clean Si(001)-2×1, with its top layer of P, neutral Pb atom on Si's site, 2.36 nm² cell
functional: RPBE//r2SCAN+rVV10
remark: r2SCAN+rVV10 missed its lab check; includes a rearrangement of the surface
layer-9-to-layer-3 segregation energy, beneath-dimer-row position, negative values favour segregation: 0.42 eV